Compound  Space group  Case  Functional  Remark  Result
Hf0.5Zr0.5O2 + 6.25 at.% Ga (cation basis), orthorhombic Pbca, antipolar, with 1.56% of O sites empty to balance the dopant charge  -  clamped to the polar phase's (111) plane at -3% biaxial strain, in its own lowest orientation, one quasi-random Hf15Zr15Ga2O63 cell  LDA  not checked against measurements  minimum pseudocubic lattice parameter 4.904 Å; bpc (apc ≤ bpc ≤ cpc) 4.971 Å; longest pseudocubic lattice constant 5.125 Å
reaction Rh(MeCp)(chd)(g) → Rh(s) + cyclo[C(CH2)CHCHCHCH](g) + C6H6(g) + 3/2 H2(g)  -  chd: 1,3-cyclohexadiene  r²SCAN+rVV10//rev-vdW-DF2  this method missed its lab check, putting depositions too far uphill  reaction energy (electronic) 1.43 eV; ΔG_rxn (200 °C, each gas at 1 bar) -0.63 eV; ΔG_rxn (300 °C, each gas at 1 bar) -0.98 eV; ΔG_rxn (400 °C, each gas at 1 bar) -1.34 eV
InGaZnO4  P2/m  vacancy of Zn, Ga and Zn ordered in rows, charge -1, spin 1/2, about Cs symmetry, nucleus: O with 2 Ga at 1.84 Å and 1 Zn at 2.16 Å, 3.06 Å from the atom with the most spin  PBEsol on HSE06 geometries  this charge is never the stable one  ¹⁷O isotropic hyperfine coupling constant -4.28 MHz; anisotropic ¹⁷O hyperfine coupling constant b (A∥ = a + 2b) -14.5 MHz; ¹⁷O quadrupolar coupling constant CQ -4.08 MHz; spin density integrated over the atom's Voronoi cell 0.092 electrons
gaseous Ru(CO)3(PH3)  -  name: tricarbonyl(phosphine)ruthenium  binary-encounter-Bethe (BEB) theory on Hartree-Fock orbitals with an ωB97M-V threshold  not checked against measurements; Hartree-Fock's electronic state may differ from DFT's  total cross section for ionization by electron impact at 8 eV 0.0626 Å²; total cross section for ionization by electron impact at 10 eV 0.576 Å²; total cross section for ionization by electron impact at 12 eV 1.43 Å²; total cross section for ionization by electron impact at 15 eV 2.85 Å²; total cross section for ionization by electron impact at 20 eV 5.92 Å²; total cross section for ionization by electron impact at 30 eV 11.4 Å²
amorphous gallium-zinc oxide (5:1 Ga:Zn)  -  Ga atom (neighbours O at 1.83, 1.87, 1.90 and 1.91 Å; nearest metal Ga at 2.91 Å; 1.85 Å from the defect) at an O vacancy (charge +1; the missing O was bonded to 3 Ga; nearest metals Ga at 1.7 Å, Ga at 1.9 Å, Ga at 2.1 Å, Ga at 2.8 Å and Zn at 3.1 Å)  r²SCAN  not checked against measurements; a learned potential made the glass; this method's Ga and In couplings were 30 to 70% too small in two measured radicals; the isotropic part lacks core polarization; this form is never the stable one in HSE06  Ga-69 isotropic HFCC 221 MHz; principal value of A(⁶⁹Ga) with the smallest magnitude 200 MHz; intermediate-magnitude principal value of the ⁶⁹Ga hyperfine tensor 203 MHz; ⁶⁹Ga hyperfine tensor eigenvalue of greatest magnitude 260 MHz
P21/c-phase Hf0.5Zr0.5O2 with 3.12% of cation sites La, 3.12% of cation sites Gd and 1.56% of O sites vacant to compensate charge  -  stress-free, one quasi-random Hf15Zr15LaGdO63 cell  GGA-PBEsol  -  tr(ε^S)/3 (static, relative) 19.9; smallest principal static relative permittivity, strain-clamped 16.6; intermediate principal component of the static permittivity tensor (clamped) 20.9; maximum principal static dielectric constant, strain-clamped 22.1
amorphous In-Ga-Zn-O (In:Ga:Zn = 1:1:2)  -  Zn atom (bonded to 4 O; 3.29 Å from the defect) at an O vacancy (charge 0; the missing O was bonded to 2 In and 2 Zn; nearest metals Zn at 1.7 Å, In at 2.2 Å, In at 2.6 Å, Zn at 3.0 Å and Ga at 3.1 Å)  LAK on r²SCAN geometries  such values missed their lab check; a learned potential made the glass  C_Q (e²qQ/h) of ⁶⁷Zn -24.2 MHz
SrSnO3 in its perovskite form  -  (001) film at -1% biaxial strain, space group P21/m  r²SCAN+rVV10  not checked against measurements  average Sr–ligand bond length 2.659 Å; shortest Sr–ligand distance 2.486 Å; effective coordination number of Sr 8.3; largest strontium shift from the ideal position 0.15 Å; average Sn–ligand bond length 2.049 Å; shortest Sn–ligand distance 2.039 Å